Simulation summary

The 12 O atoms (those within 4 Å of the defect) at interstitial H (charge -1; as H on metal; nearest metals Zn at 1.6 Å, Ga at 1.8 Å, Zn at 2.9 Å, Ga at 3.0 Å and Ga at 3.3 Å) in amorphous 1:1:2 indium-gallium-zinc oxide was studied in r2SCAN (remark: not checked against measurements; a learned potential made the glass; usually not the lowest form at this charge; includes a lasting rearrangement of the glass; without the cell's charged background, about 0.2 eV higher per unit of positive charge), where its mean initial-state O 1s binding-energy shift (relative to the same atoms without the defect) equals -0.42 eV.
Within HSE06, interstitial F in B-Nb2O5 (space group C2/c) (with the pure elements as reservoirs) (remark: a lower state may be missing; not checked against measurements) is found to have a formation energy with Fermi level at valence band top (charge -1) of 2.34 eV.
A Si dangling bond (backed by two Si and one Ge, a centre of the Pb family) near the interface of SiO2 on Si0.75Ge0.25(001) coherently strained to Si (0.9 Å into the Si0.75Ge0.25 from interface 1, total charge 0, reaction: Si-H + H2S → Si-SH + H2) was studied in HISS (remark: one path at one site in one model; the reactants have a lower arrangement; not checked against measurements), where its energy of the initial state relative to the neutral passivated site alone and H2S in the gas equals 0.95 eV.
Within r2SCAN on HSE06 geometries, a nearest-neighbor N_O–Ga_In pair in bixbyite indium sesquioxide (space group Ia-3, cubic) (Q = +3, S = 1, In site, CN 6, avg. d(In–O) = 2.19 Å, ~C1) (remark: the ground state is unsure) is found to have a net spin on all the Ga atoms of 0.04 electrons, a net spin on all the In atoms of 0.04 electrons, a net spin on all the N atoms of 1.14 electrons and a net spin on all the O atoms of 0.79 electrons.
Within rev-vdW-DF2, the band of the antisymmetric Si-C stretch of CH3 bonded to Si (mixed with the rock of CH3 bonded to Si; 2 modes per cell) at the reacting site after the step SiHMe3 → SiMe3* + H* on Ir(111) with no preadsorbed species (lateral cell size 1.0 nm²) (remark: not checked against measurements; the product may have lower forms) is found to have an infrared intensity (per cell, field normal to the surface) of 0.0 km/mol.
The 36 Ga atoms in amorphous 2:3:1 indium-gallium-zinc oxide (undefected host, quenched structure no. 3) was studied in r2SCAN with semicore states (remark: such values missed their lab check; a learned potential made the glass), where its mean size of the quadrupole coupling C_Q of ⁷¹Ga (over all) equals 16.4 MHz, its mean size of the quadrupole coupling C_Q of ⁷¹Ga (over the 22 bonded to 4 O) equals 17.7 MHz and its mean size of the quadrupole coupling C_Q of ⁷¹Ga (over the 14 bonded to 5 O) equals 14.3 MHz.
Within RPBE, Mg diffusion along the coincidence interface of Mo(001) with TiN(001) (8:9 surface unit cells, twist angle 45°, in-plane strain in TiN of -0.7% and -0.7%) (remark: the same calculation in r2SCAN missed its lab check; an idealized interface) is found to have a segregation energy from its most stable site in bulk Mo (negative if bound) of -0.74 eV.
Within HSE06 on r2SCAN+rVV10 geometries, the nonpolar orthorhombic Pbcn polymorph of HfO2 at cation fractions of 6.25% La and 6.25% Nb (on a (001) polar-phase template at -2% epitaxial strain, in its own energetically favored orientation, one Hf28La2Nb2O64 quasirandom configuration) (remark: not checked against measurements) is found to have a highest filled level relative to the polar Pca21 film's (aligned at the anions) of -0.32 eV and a lowest empty level relative to the polar Pca21 film's (aligned at the anions) of 0.09 eV.
The etch step (*O)3Si(OH) + H2O(g) → (*O)2Si(OH)2 + *OH (H2O breaking the Si-O back bond) on hydroxylated α-quartz SiO2(10-10) with 7.6 vicinal silanols nm⁻² (periodic slab with a lateral area of 1.31 nm²) was studied in transition-state theory on HSE06-D3(BJ)//r2SCAN+rVV10 (remark: r2SCAN+rVV10 missed its lab check on barriers), where its log10 of the rate of crossing the barrier in s⁻¹ (from the gas at 1 Torr, per free site, 25 °C) equals -23.3, its log10 of the rate of crossing the barrier in s⁻¹ (from the gas at 1 Torr, per free site, 250 °C) equals -12.6, its log10 of the rate of crossing the barrier in s⁻¹ (from the gas at 1 Torr, per free site, 600 °C) equals -6.7, its log10 of the rate constant of crossing the barrier in s⁻¹ (from the adsorbed state, 25 °C) equals -22.2, its log10 of the rate constant of crossing the barrier in s⁻¹ (from the adsorbed state, 250 °C) equals -7.4 and its log10 of the rate constant of crossing the barrier in s⁻¹ (from the adsorbed state, 600 °C) equals 0.5.
Within RPBE//rev-vdW-DF2, the dissociation of adsorbed CH3CHCH3 into adsorbed CH3CHCH2 and H on Si/Ti-terminated C54 TiSi2(131) (a < b < c setting) (remark: not checked against measurements) is found to have a reaction energy (each species adsorbed separately) of 0.25 eV.
Within TASK on r2SCAN geometries, Mn-substituted Si3Ge (P-4m2, 6.25% of Ge atoms replaced, dopant density 7.5×10²⁰ cm⁻³) (ordered alloy phase, periodic dopants in the neutral charge state, undoped r2SCAN lattice vectors, spin-orbit effects omitted) (remark: not checked against measurements; its carriers are neither clearly free nor bound; the valence band edge is ill-defined) is found to have a shift on doping of the lowest level into which the valence band edge splits (majority spin) of -0.517 eV, a spectral weight of the lowest level into which the valence band edge splits (majority spin) of 41 %, a shift on doping of the second-lowest level into which the valence band edge splits (majority spin) of 0.609 eV and a spectral weight of the second-lowest level into which the valence band edge splits (majority spin) of 56 %.
Within HSE06, an N dangling bond (backed by two Si) near the interface of Si3N4 on the polar faces of Al0.25Ga0.75N (within amorphous Si3N4, 5.4 Å from interface 1 (Al0.25Ga0.75N (0001), metal face, against Si3N4)) (remark: one site in one model; shallow levels aren't counted) is found to have a stable charge with the Fermi level at the VBM of Al0.25Ga0.75N of 1 e and a stable charge with the Fermi level at the CBM of Al0.25Ga0.75N of -1 e.
Within r2SCAN+rVV10, a short-circuited RuO2(100)/Hf0.5Zr0.5O2(001)/RuO2(100) capacitor with a polar Pca2_1 film and O-terminated electrodes (8 cation planes thick, ordered alloy, rutile RuO2 strained to fit the film, abrupt single-domain model, polarization counted from cubic fluorite, with 1/2 N added for each outermost cation at its top interface, polarized away from the top interface, at the interface that the polarization points toward) (remark: not checked against measurements; the film reconstructed here) is found to have an areal density of contacts from the film's Hf to the electrode's O of 5.0 per nm², a shortest length of contacts from the film's Hf to the electrode's O of 2.03 Å, a mean length of contacts from the film's Hf to the electrode's O of 2.10 Å, an areal density of contacts from the film's Hf to the electrode's Ru of 6.3 per nm², a shortest length of contacts from the film's Hf to the electrode's Ru of 2.67 Å and a mean length of contacts from the film's Hf to the electrode's Ru of 3.22 Å.
A nearest-neighbor S_C–P_Si pair in 4H-carborundum (space group P63mc, hexagonal) (4H polytype, charge +1, Cs symmetry, local vibrational mode: the 2nd highest of 3, mostly of atoms other than the defect's P, in a phonon gap) was studied in r2SCAN, where its share of the mode's kinetic energy (on a C 1.81 Å from the defect's P) equals 0.45, its share of the mode's kinetic energy (on a C 1.80 Å from the defect's P, the higher in share of 2 such) equals 0.14, its share of the mode's kinetic energy (on a Si 2.48 Å from the defect's P, the higher in share of 2 such) equals 0.10, its share of the mode's kinetic energy (on a C 1.80 Å from the defect's P, the lower in share of 2 such) equals 0.06, its share of the mode's kinetic energy (on a Si 2.48 Å from the defect's P, the lower in share of 2 such) equals 0.03 and its share of the mode's kinetic energy (on the defect's P) equals 0.02.
Within LAK on r2SCAN geometries, an O atom (bonded to 1 Ga and 2 Zn; 2.82 Å from the defect) at interstitial H (charge +1; as a hydroxyl; nearest metals Zn at 2.3 Å, Zn at 2.5 Å, Ga at 2.6 Å, Zn at 2.8 Å and Zn at 2.9 Å) in amorphous Ga-Zn oxide (Ga:Zn = 1:2) (remark: such values missed their lab check; a learned potential made the glass; the sign means little, as η is near 1) is found to have a quadrupole coupling C_Q of ¹⁷O of -2.92 MHz.
The N_i defect in hafnium zirconate (space group Pc, monoclinic) (net magnetization 0 μB (q = +3), 1 μB (q = +2), metastable geometry for q = +3) was studied in HISS (remark: the host also self-traps holes; such values missed their lab check), where its vertical photoionization energy (hole release from charge +3) equals 3.02 eV.
2H-MoS2 (space group P63/mmc) with F replacing 2.08% of the S atoms (7.7×10²⁰ cm⁻³) (bulk layered material, dopants in the neutral charge state, periodically repeated, pristine-host r2SCAN+rVV10 cell, Cs (m) point symmetry at the dopant site, without SOC) was studied in TASK on r2SCAN+rVV10 geometries (remark: not checked against measurements; another form is close in energy, and other methods may prefer it), where its theoretical mean energy of the majority-spin impurity band in the gap (above the valence band edge) equals 0.35 eV, its theoretical bottom of the majority-spin impurity band in the gap (above the valence band edge) equals 0.31 eV, its theoretical top of the majority-spin impurity band in the gap (above the valence band edge) equals 0.37 eV, its filling of the majority-spin impurity band in the gap equals 100 %, its share on F of the majority-spin impurity band in the gap equals 5 % and its share on F's neighbors of the majority-spin impurity band in the gap equals 64 %.
Within HSE06 on r2SCAN geometries, an In atom (with a share of the trapped electrons; neighbours O at 2.24, 2.25, 2.29, 2.31 and 2.61 Å; nearest metal Ga at 3.15 Å; 1.74 Å from the defect) at an O vacancy (charge 0; the missing O was bonded to 3 In and 1 Ga; nearest metals In at 1.7 Å, In at 2.0 Å, In at 2.4 Å, Ga at 2.4 Å and Ga at 3.4 Å) in amorphous indium-gallium oxide (1:1 In:Ga) (remark: such values missed their lab check, which had only other elements; a learned potential made the glass) is found to have a quadrupole coupling C_Q of ¹¹⁵In of -59 MHz and a field-gradient asymmetry η of 0.57.
Within HISS, H interstitial near the interfaces of HfO2 on SiO2 on Si(110) (0.6 Å into the Si from interface 1, the upper (110) face of Si against SiO2, bonded to 1 Si at charge +1, bonded to 1 Si at charge -1, Fermi level at the VBM of Si, against H2 molecules) (remark: one site in one model; not checked against measurements) is found to have a formation energy (charge +1) of 0.05 eV and a formation energy (charge 0) of 1.64 eV.
Within RPBE, a nearest-neighbor Si_Ge–In_Ge pair in germanium (at the experimental lattice parameters, charge state -1, C_3v symmetry) is found to have a mean distance from Si to 3 Ge neighbours (for the defect's Si, 64-site cell, one k-point) of 2.376 Å.
the aqueous cleavage of the Si-N bond of SiF3-N(SiH3)2 (a cluster model of silicon nitride) by HF2⁻ (6 further explicit waters, etchant at 1 mol/L, associative path) was studied in LC-ωPBE-D3(BJ)/SMD//B3LYP-D4 (remark: this method missed its lab check), where its Gibbs energy of the reactant complex relative to the separated reactants (25 °C) equals 32.9 kJ/mol, its Gibbs energy of the first intermediate relative to the separated reactants (adduct, 25 °C) equals -23.9 kJ/mol, its Gibbs energy of the second transition state relative to the separated reactants (Si-F forms and H transfer, 25 °C) equals 12.5 kJ/mol, its Gibbs energy of the second intermediate relative to the separated reactants (adduct, 25 °C) equals -21.7 kJ/mol, its Gibbs energy of the third transition state relative to the separated reactants (2 H transfers, 25 °C) equals -10.6 kJ/mol and its Gibbs energy of the third intermediate relative to the separated reactants (adduct, 25 °C) equals -62.6 kJ/mol.
Within RPBE//r2SCAN+rVV10, the reaction N-H* + N-Ti(NMe2)3* → (N)2Ti(NMe2)2* + HNMe2 (later ligand exchange; following N-H* + Ti(NMe2)4 → N-Ti(NMe2)3* + HNMe2; the grafted Ti is bonded to one NH of the surface) on (0001) surface of β-Si3N4 covered with NH2 (6.0 nm⁻²) and NH (6.0 nm⁻²) (periodic cell with a 1.50 nm² cross section) (remark: not checked against measurements) is found to have a reaction energy (to the separated products, at the best site found) of -0.16 eV.
Within rev-vdW-DF2//r2SCAN+rVV10, the reaction Hf* + 4 F* + Hhfac(g) → Hf vacancy + HfF3(hfac)(g) + HF(g) at a top Hf atom (originally bonded to 6 F) on (-111) HfF4 surface (lateral cell area of 1.78 nm²) (remark: r2SCAN+rVV10 missed its lab check on which materials etch) is found to have an overall reaction energy per atom removed of 2.34 eV.
A nearest-neighbor O_P–N_P pair in indium monophosphide (charge -1, atom: N with 4 In at 2.20 to 2.34 Å, part of the defect) was studied in r2SCAN ΔSCF (remark: such values missed their lab check; one k-point can split like atoms by about 0.3 eV), where its core-level N 1s binding-energy shift (relative to N on P's site at charge 0) equals -0.73 eV, its initial-state part of the N 1s shift (relative to N on P's site at charge 0) equals -0.68 eV and its final-state (screening) part of the N 1s shift (relative to N on P's site at charge 0) equals -0.05 eV.
Within r2SCAN+rVV10, the reaction Sn(en)* + 4 F* → Sn vacancy + SnF4(en)(g) (en = ethylenediamine) at a top Sn atom (originally bonded to 6 F) on (001) SnF4 surface (lateral cell area of 1.65 nm²) (remark: not checked against measurements) is found to have a desorption energy of the etch product of 4.77 eV.
A nearest-neighbor P_Te–Ag_Cd pair in cadmium(II) telluride (charge +2, Cs symmetry, local vibrational mode: the highest of 4, mainly a stretch of Ag-P) was studied in r2SCAN (remark: the structure may be metastable in r2SCAN), where its harmonic wavenumber equals 322 cm-1 and its harmonic wavenumber (64-site cell, one k-point) equals 321 cm-1.
Within RPBE on r2SCAN geometries, one impact of a neutral 25 eV Cl atom on clean (0001)-oriented ruthenium surface (at normal incidence, lateral offsets 0.77 Å from Ru at the top and 1.30 Å from Ru 2.0 Å down from the top, surface at 0 K, at F_max on the projectile) (remark: not checked against measurements; one trajectory, not a mean) is found to have a potential energy (relative to the slab at rest and the projectile far away) of 13.76 eV.
a vacant O site near the boundary between HfO2/SiO2 and a Si0.75Ge0.25(001) layer constrained to the in-plane Si lattice constant (2.8 Å inside the amorphous SiO2 layer, measured from interface 1 with the upper (001) face of Si0.75Ge0.25) was studied in HISS (remark: one site in one model; shallow levels aren't counted), where its stable charge across the gap of Si0.75Ge0.25 equals 0.00 e.
The Nb_Cd defect in cubic CdMg3Te4 (space group P-43m, cubic) (ordered alloy) was studied in r2SCAN+rVV10 with HSE06 band edges (remark: such peaks were too low in GaN), where its emission peak if radiative (hole capture at charge 0) equals 1.64 eV.
The reaction Ga-O + H2S → Ga-SH + H-O of one molecule with one Ga-O bond in Ga2O3 in non-crystalline form (one scissile bond of 1.91 Å selected for a low-lying transition state, with 5 O around the target Ga and 3 Ga around the leaving O, whose other bonds are at 120° and 121° to it) was studied in r2SCAN+rVV10 (remark: a learned potential made the glass; other bonds change too; rough, as the saddle's unstable mode wasn't resolved; the attacked bond doesn't fully break), where its zero-point correction to the transition-state energy (relative to the free gas and the empty glass) equals 0.10 eV.
Within RPBE//rev-vdW-DF2, Si3H8* → SiH3SiH2SiH2* + H* on O-precovered, Si-terminated tetragonal WSi2(112) (12.9 O/nm²) (simulation cell of 1.24 nm² in the surface plane) (remark: the surface itself rearranges; may include a further rebuilding of the surface) is found to have a reverse activation barrier from the separately adsorbed products of 1.45 eV and an energy of the transition state relative to the gas-phase reactant of 1.75 eV.
the aqueous reaction S(O)2(OH)(OOH) + H16Si10 (SMILES [SiH2]1[SiH]2[SiH2][SiH]3[SiH2][SiH]1[SiH2][SiH]([SiH2]2)[SiH2]3) → H16OSi10 (SMILES O1[SiH2][SiH]2[SiH2][SiH]3[SiH2][SiH]1[SiH2][SiH]([SiH2]2)[SiH2]3) + H2SO4 (non-ionized species at 1 mol·L⁻¹ in pure water, solvent not modeled explicitly) was studied in ωB97M-V/SMD//B3LYP-D4 (remark: checked against only a few measurements), where its Gibbs energy of reaction at 25 °C equals -485.6 kJ/mol and its electronic energy of reaction equals -489.1 kJ/mol.